Simulation summary

| formula | space group | case | theory | remark | energy relative to the ferromagnetic start [meV per Mn atom] |
|---|---|---|---|---|---|
| YMn2Ge2C | #123 | spins alternating (110) planes | RPBE | doubtful: it includes the strain energy of another functional's geometry | -24.38 |